MVS predicts that InAlPSb (R3m, No. 160) (-2.4% biaxial strain parallel to (0001)) has a computed band gap of 0.28 eV.